Calculated properties

Q: What does HSE03 give for the β-ThCl$_{4}$(110) surface (9.0 Å slab)?
A: The electron affinity χ is 3.88 eV.

Task: estimate the PBE+D3(BJ) result for K4ZnCd3O6 (space group P1).
Answer: formation enthalpy -1.25 eV atom⁻¹

Task: estimate the DFT-r2SCAN result for a neutral vacant aluminum site (Va$_{Al}$) (14-fold site) in LuCu$_{4}$Al$_{8}$ (space group #71) (relative to the pure elements, supercell of 26 atoms) (remark: doubtful: it includes the strain energy of another functional's geometry).
Answer: E$_{form}$ 0.91 eV

Q: What does DFT-PBEsol give for Cd$_{2}$Zn$_{2}$SnGeO$_{8}$ (space group #25)?
A: The mixing enthalpy with respect to Pmma CdZnSnO$_{4}$ and Pmma CdZnGeO$_{4}$ is 7.775 meV atom⁻¹.

Task: estimate the DFT-r2SCAN result for the LiZrNbCu(010) surface (space group #25) (6.5 Å slab).
Answer: mean density of states in a window of roughly ±0.2 eV centred on E$_{F}$ 0.925 states/eV per atom

Q: What does PET-MAD-S 1.6 (machine-learned potential) give for the TaNbAsP(100) surface (space group #44) (6.7 Å slab)?
A: The surface energy γ is 2.50 J m-2.

Q: What does PET-OMAD-S (machine-learned potential) give for PbSnSSe (space group #160)?
A: The softest optical mode frequency at q = 0 (negative if unstable) is 40.60 cm⁻¹.

Q: What does MACE-MPA-0 (machine-learned potential) give for CoAgCu (space group #107)?
A: The softest optical mode frequency at q = 0 (negative if unstable) is 104.7 cm⁻¹.

Task: estimate the PBE+D3(BJ) result for a freestanding sheet of TiSn$_{2}$Se$_{6}$ (space group #12) (2 layers thick).
Answer: mean density of states in a window of roughly ±0.2 eV centred on E$_{F}$ 0.253 states/eV per atom

Task: estimate the DFT (LDA) result for RbFeMo$_{2}$O$_{8}$ (space group #164).
Answer: magnetic moment 0.08 μB/atom

Q: What does SevenNet-0 (machine-learned potential) give for GeZnSnO4 (space group Imma)?
A: The B$_{0}$ is 117 GPa.

Task: estimate the rVV10 result for zincblende TlBi (remark: doubtful: it includes the strain energy of another functional's geometry).
Answer: formation enthalpy 0.27 eV atom⁻¹